First-principles data

HSE06@PBE run on 1T-SnSe2, nanosheet, 3 monolayers finished: E_vac − E_VBM = 6.34 eV
DFT (PBEsol) run on InGaSSe, neutral Se monovacancy (V(Se)) in a sheet, supercell size: 36 atoms (remark: doubtful) finished: E_vac − E_VBM = 5.59 eV
HSE06@PBE run on YTaO4 (100) [P2_1], 15.3 Å thick finished: E_vac − E_VBM = 7.98 eV
r2SCAN meta-GGA run on ZrSiC2 (11-20) [R3m], 8.2 Å thick finished: E_vac − E_VBM = 3.70 eV
PBE+rVV10L run on CdI2-type HfSe2, nanosheet, 2 monolayers finished: E_vac − E_VBM = 5.46 eV
HSE06 hybrid DFT run on Na2CuInP2 (001) [P-4m2], 7.1 Å thick finished: E_vac − E_VBM = 2.52 eV
PBE+D3(BJ) run on LiBiCl4 [C2/m], nanosheet, 1L nanosheet finished: E_vac − E_VBM = 7.46 eV
RPBE run on BiAsO4 [I41/a], (001) surface, 8.9 Å film finished: E_vac − E_VBM = 7.18 eV
PBEsol+D3 run on Sb2SSeTe [R3m], nanosheet, 1L nanosheet (remark: doubtful) finished: E_vac − E_VBM = 5.30 eV
vdW-DF-cx run on alpha-quartz SiO2 [P3221], (0001) surface, 9.1 Å film finished: E_vac − E_VBM = 8.48 eV [lab value: SiO2 (amorphous): ionisation energy = 9.4 eV]
HSE06 hybrid DFT run on InBAlAs3 (100) [Imm2], 3.8 Å thick finished: E_vac − E_VBM = 4.84 eV
r²SCAN+D4 run on HgZnTe2 (11-20) [R3m], 6.7 Å thick finished: E_vac − E_VBM = 5.29 eV
revTPSS run on 2H-SnS2 [P-3m1], sheet, 3 layers finished: E_vac − E_VBM = 6.75 eV [lab value: SnS2 (P-3m1): ionisation energy = 6.44 eV (single crystal, 300 K, slight surface contamination, possible band bending, XPS)]
DFT (PBEsol) run on Rb2BrI (110) [P4/mmm], 10.6 Å thick finished: E_vac − E_VBM = 5.72 eV
PBE0@PBE run on BeZn2S2Se (010) [Imm2], 22.2 Å thick finished: E_vac − E_VBM = 6.92 eV
r²SCAN+rVV10 run on SnSe, (001) film, about 12 Å thick finished: E_vac − E_VBM = 4.33 eV